{"compound": "BaSrZn2", "space_group": "R3m", "method": "MACE-MPA-0 (machine-learned potential)", "E_f [eV/atom]": -0.19}
{"compound": "Al3O14Si2TaZn3", "space_group": "P321", "method": "DFT (r2SCAN)", "E_f [eV/atom]": -2.68}
{"compound": "Ge5SrTe6", "space_group": "C2/m", "method": "LAK", "remark": "doubtful: it includes the strain energy of another functional's geometry", "E_f [eV/atom]": -0.14}
{"compound": "Ca3Y", "space_group": "P4/nmm", "method": "PET-OMAD-S (machine-learned potential)", "E_f [eV/atom]": 0.03}
{"compound": "V3Zn", "space_group": "Pm-3m", "method": "DFT (PBEsol)", "E_f [eV/atom]": 0.06}
{"compound": "Ti2SbBi", "space_group": "R-3m", "method": "SOGGA", "E_f [eV/atom]": -0.20}
{"compound": "Tl2SbBi", "space_group": "Ima2", "method": "DFT (PBEsol)", "E_f [eV/atom]": 0.20}
{"compound": "PTeU", "space_group": "I4/mmm", "method": "DFT (PBEsol)", "E_f [eV/atom]": -0.72}